DFT results

According to LAK, B2 cobalt aluminide in Pm-3m has a density of states within about 0.2 eV of the Fermi level of 0.326 states/eV per atom and a mean Fermi velocity of 2.801 10⁵ m/s.